Computed values

crystal & system & functional & remark & scatter (1σ) of the core-level Ga 2p binding-energy shift (over 15 sites where that is Ga) [eV] \\
\hline
amorphous InGaO_x (In/Ga = 2/1) & nearest metal to an H on metal at an O vacancy holding one H (charge -1; with two electrons trapped on metals) & HSE06 ΔSCF on r2SCAN geometries & not checked against measurements; a learned potential made the glass; most sites may ionize in a larger cell; some sites aren't minima in HSE06; some sites include a lasting rearrangement of the glass; most sites are probably less stable than at charge +1 & 0.33 \\